Computed values

compound	symmetry	case	method	WGP ER (λ = 270 nm) [dB]	wire-grid polarizer transmittance at 270 nm [%]
CrGaTeO$_{6}$	#102	gap: HSE06, wavelength: 270, period: 74, width: 22, height: 111	Meep, on r2SCAN with the gap of HSE06	0.6	94